the aqueous cleavage of the Al-O bond of Al(OH)2(H2O)-OSi(OH)3 (a cluster model of a silicate of Al) by H3PO4, 3 further explicit waters, etchant at 1 mol/L, a path on which the metal first binds the new group / ωB97M-V/SMD//B3LYP-D4 (remark: this method missed its lab check; the metal has fewer neighbors than in many solids, so may react far more easily than its film; the metal may hold too few waters; ωB97M-V's barriers on metals are below measured ones; forms with a further bridge, which can be much lower, were left out) / gas-phase electronic part of the Gibbs energy barrier at 25 °C 109.3 kJ/mol / continuum solvation part of the Gibbs energy barrier at 25 °C -59.4 kJ/mol / zero-point part of the Gibbs energy barrier at 25 °C -11.1 kJ/mol / thermal enthalpy part of the Gibbs energy barrier at 25 °C -3.9 kJ/mol / entropic (-TΔS) part of the Gibbs energy barrier at 25 °C 6.9 kJ/mol
amorphous Si<sub>3</sub>N<sub>4</sub> surface with 4.3 NH<sub>2</sub> nm⁻² and 4.3 NH nm⁻², reaction [C5H7O2]* + Hf(NEtMe)4 → NEtMe* + [C5H7O2]Hf(NEtMe)3 (Hf(NEtMe)4 = tetrakis(ethylmethylamido)hafnium) at a full inhibitor layer of acetylacetone (enol) (bound by Hacac + NH2* → C5H7O2* + NH3; 3.4 per nm²), less one molecule per cell,, 1.16 nm² surface unit cell, gas-phase pressure of 10 Pa / transition-state theory on r²SCAN+rVV10 (remark: not checked against measurements; crowded by its periodic images; from a constrained structure, not a true saddle; its edge-sharing tetrahedra may be unusually reactive; one patch of a glass that a learned potential made; the final products' energy is unknown; the slab has a lower form; with estimated vibrations) / log10 of the net rate per site in s⁻¹, ignoring competing reactions (150 °C) -39.2 / log10 of the net rate per site in s⁻¹, ignoring competing reactions (250 °C) -32.7 / log10 of the net rate per site in s⁻¹, ignoring competing reactions (350 °C) -28.2
Y-doped polar orthorhombic ZrO<sub>2</sub> (Pca2₁) with Y on 12.5% of cation sites and charge-compensating vacancies on 3.12% of O sites, (111) thin film under +2% biaxial strain, one quasirandom Zr<sub>28</sub>Y<sub>4</sub>O<sub>62</sub> supercell / r²SCAN+rVV10 (remark: the polar phase is strongly distorted; a more distorted form of the stress-free polar phase is lower) / effective coordination number of Y 6.8 / mean bond length of Y 2.313 Å / effective coordination number of Zr 6.3 / mean bond length of Zr 2.142 Å / effective coordination number of O 3.3 / mean bond length of O 2.157 Å
Sc-doped polar orthorhombic Hf<sub>0.5</sub>Zr<sub>0.5</sub>O<sub>2</sub> (Pca2₁) with Sc on 6.25% of cation sites and charge-compensating vacancies on 1.56% of O sites, fully relaxed Hf<sub>15</sub>Zr<sub>15</sub>Sc<sub>2</sub>O<sub>63</sub> supercell, one special quasi-random structure / PBEsol / mean static permittivity (at fixed strain) 24.0 / static permittivity along the long axis a (at fixed strain) 21.0 / static permittivity along b (at fixed strain) 25.8 / static permittivity along the polar axis c (at fixed strain) 25.3
cubic rocksalt (B1) AlN with magnesium and hafnium substituting 4.17% and 4.17% of the cations, respectively, fully relaxed Al<sub>44</sub>Mg<sub>2</sub>Hf<sub>2</sub>N<sub>48</sub> supercell, one special quasi-random structure / LDA (remark: not checked against measurements) / lattice constant a 4.052 Å
H_i in a-In-Zn-O (In:Zn = 5:1), realization no. 5 of the 174-atom cell / HSE06 (remark: a learned potential made the glass; the activation energy is too high, to judge by measurements) / long-range migration barrier from the deepest site (charge +1) 1.42 eV
Li-site Fe at the (11-20) 180° domain boundary in R3c LiNbO<sub>3</sub>, Y wall, defect charge +2 e, site (0.25, 0.25, 0.25) of the paraelectric rhombohedral parent cell, A<sub>wall</sub> = 82 Å² per defect / HSE06 on r²SCAN+rVV10 geometries (remark: not checked against measurements) / barrier for the same area of wall without the defect 0.219 eV
amorphous Al<sub>2</sub>O<sub>3</sub> surface with an OH density of 7.2 nm⁻², reaction [C2H5O]* + MoO2Cl2 → Cl* + [C2H5O]MoO2Cl at a full inhibitor layer of ethanol (bound by EtOH + OH* → C2H5O* + H2O; 5.4 per nm²), 1.11 nm² surface unit cell, gas-phase pressure of 10 Pa / transition-state theory on rev-vdW-DF2//r²SCAN+rVV10 (remark: not checked against measurements; an unconfirmed saddle; one patch of a glass that a learned potential made; the separated products may be too high; the slab has a lower form; with estimated vibrations) / log10 of the net rate per site in s⁻¹, ignoring competing reactions (250 °C) 2.7 / log10 of the net rate per site in s⁻¹, ignoring competing reactions (400 °C) 1.8 / log10 of the net rate per site in s⁻¹, ignoring competing reactions (550 °C) 1.3
diamond cubic Si (space group Fd-3m), As on Si's site next to Se on Si's site, net spin 0 μB at charge +1 and 1 μB at charge 0 / HSE06 (remark: from an extrapolated curve; such barriers missed their lab check, and real ones can be far lower) / classical capture barrier from the configuration-coordinate curves (electron capture at charge +1) 0.08 eV
amorphous SiO2 with 4.1 OH per nm², etch step (*O)3Si(OH) + H2O(g) + NH3(g) → (*O)2Si(OH)2 + *OH + NH3(g) (H2O breaking the Si-O back bond, with NH3 as the proton's relay), at the Si that starts bonded to O at 1.59, O at 1.62, O at 1.64 and O at 1.65 Å, whose 1.62 Å bond breaks, 1.45 nm² cell / rev-vdW-DF2//r²SCAN+rVV10 (remark: r2SCAN+rVV10 missed its lab check on barriers; one patch of a glass that a learned potential made; one site of one small amorphous model; the saddle covers only part of the step; the surface is metastable, as it has a lower form) / activation barrier (from the adsorbed state) 1.02 eV / transition-state energy (relative to the separated reactants) -0.55 eV / reverse barrier (from the adsorbed products) 0.08 eV
the reaction CNH2* → NH2* + C* on Al/Sc-terminated Al3Sc(111) / RPBE//rev-vdW-DF2 / activation barrier from the adsorbed reactant 1.33 eV
gaseous Ni(PMe3), name: (trimethylphosphine)nickel / ωB97M-V//ωB97X-D3(BJ) (remark: a ground state's spin is unsure) / electronic energy of the triplet relative to the singlet 0.12 eV
vacancy-compensated Gd-doped HfO<sub>2</sub> (monoclinic, P21/c) with 6.25% Gd on cation sites and 1.56% vacancies on O sites, epitaxially strained to the (001) plane of the polar phase at -1% biaxial strain, in its own lowest-energy orientation, single Hf<sub>30</sub>Gd<sub>2</sub>O<sub>63</sub> SQS / r²SCAN+rVV10 (remark: not checked against measurements) / mean static permittivity (at fixed strain) 16.7 / static permittivity normal to the film (at fixed strain, with its long axis along the film's normal and its twofold axis in the film's plane) 14.5 / mean optical permittivity 4.55 / lowest principal static permittivity (at fixed strain) 14.2 / middle principal static permittivity (at fixed strain) 17.6 / highest principal static permittivity (at fixed strain) 18.2
charge-compensated Ta-doped polar orthorhombic HfO<sub>2</sub> (Pca2_1) with Ta on 12.5% and vacancies on 3.12% of the cation sites, at zero stress, one Hf<sub>27</sub>Ta<sub>4</sub>O<sub>64</sub> SQS realization, spatially uniform switching, roles of polar and spacer layers exchanged / HSE06 on r²SCAN+rVV10 geometries (remark: not checked against measurements; may be too low, as this method's own top may lie elsewhere) / switching barrier 18.8 meV per formula unit
a free-standing (001) film of 2 cation layers cut from polar orthorhombic (Pca21) Hf0.5Zr0.5O2, polar axis c, Hf and Zr in alternate planes, with 2 × (O replaced by 2 F) on each face per 26 Å² cell, faces named by its polarization as cut / one-shot HSE06 on r²SCAN+rVV10 orbitals and geometries (remark: not checked against measurements; the film left that phase as it relaxed, and what it became depends on the search) / excess energy per surface area (mean of both faces, relative to the crystal and free HF and H2O at 0 K) -1.458 J/m² / energy relative to the bulk monoclinic (P21/c) phase and free HF and H2O at 0 K -1136.6 meV per cation
polar orthorhombic (Pca21) HfO2 with Al on 6.25% of the cation sites, compensating vacancies on 1.56% of the O sites and uncompensated vacancies on 1.56% of the O sites, stress-free, one quasi-random Hf30Al2O62 cell, uniform polarization reversal with the polar and spacer layers swapping roles / PBEsol (remark: the same calculation in r2SCAN+rVV10 missed its lab check; real films switch at far lower fields) / intrinsic coercive field from the path's steepest slope (forward) 13.7 MV/cm / intrinsic coercive field from the path's steepest slope (backward) 7.9 MV/cm
one gallium atom incorporated on the aluminum sublattice in the outermost plane of the aluminum-terminated (110) face of Al<sub>3</sub>Ti / rev-vdW-DF2 (remark: this method missed its lab check on pure metals) / substitution energy (Ga taken from gaseous GaH3 minus 3/2 H2, Al returned to solid Al) -1.72 eV / segregation energy (from the like site 5.4 Å deep, negative if this site is favored) -0.24 eV
amorphous In-Ga-Zn oxide (In:Ga:Zn = 4:2:3), O atom (bonded to 4 In; 3.35 Å from the defect) at an O vacancy holding one H (charge -1; as H on metal; the missing O was bonded to 2 In and 2 Zn; nearest metals Zn at 1.8 Å, Zn at 1.9 Å, In at 2.1 Å, In at 2.5 Å and Zn at 3.6 Å) / r²SCAN (remark: such values missed their lab check; a learned potential made the glass; it may ionize in a larger cell; metals trap two of the electrons, and in HSE06 such forms are almost never as stable as charge +1) / quadrupole coupling C_Q of ¹⁷O 3.03 MHz / field-gradient asymmetry η 0.44
surface reaction Al(N(CH<sub>3</sub>)<sub>2</sub>)2(ads) + TaBr<sub>5</sub>(ads) → Al(N(CH<sub>3</sub>)<sub>2</sub>)2Br(ads) + TaBr<sub>4</sub>(ads) on Al-terminated Al<sub>3</sub>Ta(110) / rev-vdW-DF2 (remark: this method missed its lab check; only an estimate, as no saddle converged; further bonds break past the saddle) / activation barrier from the separately adsorbed reactants 0.11 eV
bare Cu(111), reaction [C4H9S]* + Hf(OtBu)4 → OtBu* + [C4H9S]Hf(OtBu)3* (Hf(OtBu)4 = tetrakis(tert-butoxo)hafnium) at a full inhibitor layer of butanethiol (bound by BuSH → C4H9S* + ½ H2; 6.1 per nm²), less one molecule per cell,, 1.48 nm² cell / optB88-vdW//r²SCAN+rVV10 (remark: not checked against measurements; a higher saddle may lie on the way; a surface atom is drawn up, over an unknown barrier; an inhibitor lifts off the surface, over an unknown barrier; an unconfirmed saddle) / transition-state energy (relative to the separated reactants) 1.19 eV / activation barrier (from the adsorbed state) 2.42 eV
production of NO⁻ plus Co(CO)(OH<sub>2</sub>) by dissociative attachment of a free electron to vapor-phase Co(CO)(NO)(OH<sub>2</sub>) / PBE0-D3(BJ)//ωB97X-D3(BJ) (remark: not checked against measurements) / thermochemical threshold energy at 0 K 1.63 eV
LaRe<sub>2</sub>Si<sub>2</sub> (space group #74), r2SCAN-optimized geometry with lattice parameters a < b < c / PBEsol / mean Fermi velocity 3.89 ×10⁵ m/s
OH-terminated m-HfO<sub>2</sub>(-111) (terminal OH: 2.3 nm⁻², bridging OH: 2.3 nm⁻²), O atom (bonded to C, and to Hf of the surface; one of 2 alike) of intact adsorbed tricarbonyl(2,3-dimethylbutadiene)ruthenium, 0.76 nm⁻² coverage / PBEsol ΔSCF on r²SCAN+rVV10 geometries (remark: not checked against measurements) / core-level O 1s binding-energy shift (relative to O bonded to C in gaseous Ru(dmbd)(CO)3) -0.06 eV
C at the coincidence interface of Rh(111) with N-terminated wurtzite AlN(000-1), one solute atom per 0.75 nm², matched at 4:3 surface cells, rotated by 30°, AlN strained by -0.1% and -0.1% / RPBE (remark: not checked against measurements; an idealized interface, with no sites tried inside the AlN) / segregation energy from an interstitial site in bulk Rh (negative if bound) (most stable site) -0.40 eV